First-principles data

| Compound | Case | Theory | Remark | Result |
|---|---|---|---|---|
| B on W's site in amorphous W64B20N16 | mean over sites | PBEsol on r2SCAN geometries | not checked against measurements; a learned potential made the glass; only 1 site gave a value; sites were chosen for an easy hop of the host's atom | Eb(solute–V_W), neighbouring pair, positive for attraction 0.16 eV; ΔEa vs W self-diffusion, vacancy hop (barrier difference − binding) 0.17 eV |
| In-for-W substitution in amorphous W₅₀Si₂₀N₃₀ | sample mean, one value per site | RPBE on r2SCAN geometries | not checked against measurements; a learned potential made the glass; only 1 site gave a value; sites were chosen for an easy hop of the host's atom | Eb(solute–V_W), neighbouring pair, positive for attraction 0.68 eV; vacancy exchange barrier with a neighboring W vacancy 0.35 eV; ΔEa vs W self-diffusion, vacancy hop (barrier difference − binding) -2.42 eV |